{"formula": "BaCu₂SnSeS₃", "sg": "P1, triclinic", "case": "300 K", "xc": "r2SCAN+rVV10", "cubic anharmonicity of the forces at classical thermal amplitudes as a percentage of the harmonic term": 23, "four-phonon percentage of the total scattering rate of heat-carrying phonons": 9, "percentage contribution of tunneling to thermal conductivity": 9}
{"formula": "K₄IrO₄", "sg": "C2/m, monoclinic", "xc": "HSE", "electronic contribution to the dielectric constant": 3.10, "real part of the refractive index": 1.76, "refractive index anisotropy (Δn)": 0.264, "reflectivity below the band gap": 0.076, "optical polarizability [Å³ per formula unit]": 16.7}
{"formula": "RbLiS", "sg": "P4/nmm, tetragonal", "xc": "r²SCAN", "maximum polar LO phonon wavenumber [cm^-1]": 424}
{"formula": "M-yttrium orthotantalate", "case": "holes in the valence band", "xc": "r2SCAN with spin–orbit coupling", "S at carrier concentration 1e+18 cm⁻³ and T = 600 K [uV/K]": 735, "S at carrier concentration 1e+19 cm⁻³ and T = 600 K [uV/K]": 537, "S at carrier concentration 1e+20 cm⁻³ and T = 600 K [uV/K]": 342, "S at carrier concentration 1e+21 cm⁻³ and T = 600 K [uV/K]": 163}
{"formula": "beta-plumbous oxide", "sg": "Pbcm, orthorhombic", "case": "O(1s) photoemission peak", "xc": "HSE", "core-electron binding energy (CEBE) measured from the VB top [eV]": 526.53}
{"formula": "Nb₃Se₄", "sg": "P6₃/m, hexagonal", "xc": "r²SCAN", "mean CLTE (100 K) [×10⁻⁶ K⁻¹]": 6.1, "mean CLTE (200 K) [×10⁻⁶ K⁻¹]": 8.6, "mean CLTE (300 K) [×10⁻⁶ K⁻¹]": 9.2, "mean CLTE (400 K) [×10⁻⁶ K⁻¹]": 9.5, "mean CLTE (500 K) [×10⁻⁶ K⁻¹]": 9.7, "mean CLTE (700 K) [×10⁻⁶ K⁻¹]": 9.9}
{"formula": "SrTb2O4", "sg": "Pnma", "xc": "r²SCAN", "one-dimensional r.m.s. amplitude of vibration of strontium atoms at 0 K [angstrom]": 0.040, "one-dimensional r.m.s. amplitude of vibration of terbium atoms at 0 K [angstrom]": 0.030, "one-dimensional r.m.s. amplitude of vibration of oxygen atoms at 0 K [angstrom]": 0.057}
{"formula": "Ca₃Co(CN)₃", "sg": "P6₃/m, hexagonal", "xc": "r²SCAN", "formation energy relative to the convex hull [meV atom⁻¹]": 0.0, "cohesive energy Ec [eV atom⁻¹]": 5.54, "density [g/cm3]": 2.81}
{"formula": "dimagnesium nickel tetrahydride", "sg": "C2/c, monoclinic", "case": "conduction-band electrons", "xc": "HSE06 with spin–orbit coupling", "maximum power factor divided by relaxation time at 300 K [×10¹⁰ W/(m K² s)]": 13, "maximum power factor divided by relaxation time at 600 K [×10¹⁰ W/(m K² s)]": 31, "maximum power factor divided by relaxation time at 900 K [×10¹⁰ W/(m K² s)]": 60}
{"formula": "Ca₂WO₅", "sg": "P2₁/c, monoclinic", "xc": "r²SCAN", "remark": "has imaginary modes", "maximum imaginary frequency in the phonon spectrum (given as negative) [cm^-1]": -103, "maximum phonon wavenumber [cm^-1]": 876}
{"formula": "Cd4Te3Se", "sg": "R3m", "xc": "r2SCAN and r2SCAN+rVV10", "electronic contribution to the dielectric constant": 7.38, "vibrational part of the static dielectric constant": 3.16, "real part of the refractive index": 2.72, "refractive index anisotropy (Δn)": 0.010, "reflectivity below the band gap": 0.213, "optical polarizability [Å³ per formula unit]": 42.8}
{"formula": "BeSiSb₂", "sg": "I-42d, tetragonal", "xc": "r2SCAN+rVV10", "maximum phonon wavenumber [cm^-1]": 508, "phonon band center [cm^-1]": 259, "Debye temperature from the mean lattice vibrational frequency [K]": 497, "maximum phonon gap [cm^-1]": 159, "zero-point vibrational energy [meV atom⁻¹]": 48.2, "constant-volume specific heat capacity at 298 K [J/(g K)]": 0.302}
{"formula": "Ca₂NiGa", "sg": "R3m, rhombohedral", "xc": "r²SCAN", "ωp (E ∥ a) [eV]": 4.7, "plasma energy along the c axis [eV]": 4.1}
{"formula": "LiCaSb", "sg": "Pnma", "xc": "r²SCAN", "remark": "without LO-TO splitting", "maximum zone-center phonon frequency (no LO-TO splitting) [cm^-1]": 361}
{"formula": "cobalt phosphoselenide", "sg": "Pbca, orthorhombic", "case": "conduction-band electrons", "xc": "HSE06 with spin–orbit coupling", "S at carrier concentration 1e+18 cm⁻³ and T = 600 K [uV/K]": -645, "S at carrier concentration 1e+19 cm⁻³ and T = 600 K [uV/K]": -448, "S at carrier concentration 1e+20 cm⁻³ and T = 600 K [uV/K]": -261, "S at carrier concentration 1e+21 cm⁻³ and T = 600 K [uV/K]": -151}
{"formula": "Ba₂YGaS₅", "sg": "P-1, triclinic", "xc": "r2SCAN+rVV10", "nearest-neighbour Ga–S distance [angstrom]": 2.22, "nearest-neighbour Y–S distance [angstrom]": 2.67, "nearest-neighbour Ba–S distance [angstrom]": 3.11}
{"formula": "chalcopyrite silver gallium diselenide", "sg": "I-42d, tetragonal", "xc": "r2SCAN and r2SCAN+rVV10", "low-frequency dielectric constant": 10, "experiment": "static permittivity = 12 (single crystal, along c, unclamped)"}
{"formula": "Ag₂Mg₂TeO₆", "sg": "C2/m, monoclinic", "case": "conduction-band electrons", "xc": "HSE06 with spin–orbit coupling", "S at carrier concentration 1e+18 cm⁻³ and T = 600 K [uV/K]": -499, "S at carrier concentration 1e+19 cm⁻³ and T = 600 K [uV/K]": -303, "S at carrier concentration 1e+20 cm⁻³ and T = 600 K [uV/K]": -128}
{"formula": "MgGaF5", "sg": "C2221", "case": "at 600 K", "xc": "r²SCAN", "phonon thermal conductivity in the a direction inside one 100 nm grain [W/m-K]": 2.5, "intragranular κ_lat along the b axis (grain size 100 nm) [W/m-K]": 2.3, "grain-interior phonon thermal conductivity parallel to c at 100 nm grain size [W/m-K]": 3.0}
{"formula": "Ca₃Cu₂O₄Cl₂", "sg": "I4/mmm, tetragonal", "case": "300 K", "xc": "r²SCAN", "median velocity of phonons carrying heat along the worst-conducting direction [km/s]": 1.4, "median phonon lifetime (heat-carrying modes, minimum-κ direction) [ps]": 2.5}
{"formula": "SmPS4", "sg": "I41/acd", "case": "at 300 K", "xc": "r²SCAN", "frequency at 50% cumulative lattice thermal conductivity [cm^-1]": 31, "frequency at 90% cumulative lattice thermal conductivity [cm^-1]": 60}
{"formula": "CaBi2O6", "sg": "P42/mnm", "xc": "r²SCAN", "average second-order on-site IFC of Ca atoms [N/m]": 167, "average second-order on-site IFC of Bi atoms [N/m]": 388, "average second-order on-site IFC of O atoms [N/m]": 167}
{"formula": "Ba₃Ta₂O₇", "sg": "I4/mmm, tetragonal", "xc": "r²SCAN", "ΔHf [eV atom⁻¹]": -3.1}
{"formula": "Ti₃NbN₄", "sg": "Pm-3m, cubic", "case": "600 K", "xc": "r²SCAN", "remark": "metallic, and in good metals electrons carry most of the heat; by r2SCAN, their part is 28 W/(m K) at 300 K; the lattice part leaves out scattering by electrons, so may be too high", "lattice thermal conductivity (kL) [W/m-K]": 15, "lattice thermal conductivity κl in the absence of isotopic disorder [W/m-K]": 15, "polycrystalline lattice thermal conductivity (100 nm grain size) [W/m-K]": 9.2, "phononic thermal diffusivity [mm²/s]": 3.7, "isochoric volumetric heat capacity [MJ/(m³ K)]": 3.90, "heat-capacity-weighted phonon–phonon linewidth in per cent of frequency": 2.1}
{"formula": "Zr₂TiNi₄Sb₄", "sg": "I-42m, tetragonal", "xc": "HSE06 with spin–orbit coupling", "thermopower S (undoped, T = 600 K) [uV/K]": -7, "thermopower S (undoped, T = 900 K) [uV/K]": -44}
{"formula": "alpha-gallia", "sg": "R-3c, rhombohedral", "xc": "r²SCAN", "frequency of the most intense IR-active phonon [cm^-1]": 468, "IIR of the strongest band [km/mol]": 1310, "sum of infrared (IR) band intensities [km/mol]": 3616, "maximum polar LO phonon wavenumber [cm^-1]": 704}
{"formula": "RbZn4As3", "sg": "P4/mmm", "case": "at 300 K", "xc": "r²SCAN", "frequency at 50% cumulative lattice thermal conductivity [cm^-1]": 44, "frequency at 90% cumulative lattice thermal conductivity [cm^-1]": 95}
{"formula": "GdMoO4Cl", "sg": "C2/m", "xc": "r²SCAN", "magnetic moment [μB per atom]": 0.0}
{"formula": "LaPt₂B", "sg": "P6₂22, hexagonal", "xc": "r²SCAN", "S11 + S12 at 0 K [1/TPa]": 6.50, "S13 at 0 K [1/TPa]": -4.72, "S33 at 0 K [1/TPa]": 13.5}
{"formula": "delafossite silver gallate", "sg": "R-3m, rhombohedral", "case": "holes in the valence band", "xc": "r2SCAN with spin–orbit coupling", "remark": "The undoped crystal's own electrons and holes change the coefficient by 10 μV/K or more up to 10¹⁸ per cm³ at 900 K, and the second set's often at heavier doping and lower temperature too. Those values hang on the gap, and on giving electrons and holes the same relaxation time. r2SCAN usually makes a gap too narrow. HSE06 gives these bands a gap of 2.01 eV", "maximum power factor divided by relaxation time at 300 K [×10¹⁰ W/(m K² s)]": 43, "maximum power factor divided by relaxation time at 600 K [×10¹⁰ W/(m K² s)]": 87, "maximum power factor divided by relaxation time at 900 K [×10¹⁰ W/(m K² s)]": 110}
{"formula": "CaLaMnMoO₆", "sg": "Pc, monoclinic", "xc": "r2SCAN+U", "average second-order on-site IFC of Ca atoms [N/m]": 106, "average second-order on-site IFC of La atoms [N/m]": 182, "average second-order on-site IFC of Mn atoms [N/m]": 147, "average second-order on-site IFC of Mo atoms [N/m]": 473, "average second-order on-site IFC of O atoms [N/m]": 164}
{"formula": "LiNiH3", "sg": "Pm-3m", "xc": "HSE06 with spin–orbit coupling", "intrinsic charge-carrier density (ni, 300 K) [cm^-3]": 1e+22, "intrinsic charge-carrier density (ni, 600 K) [cm^-3]": 1e+22, "intrinsic charge-carrier density (ni, 900 K) [cm^-3]": 1e+22}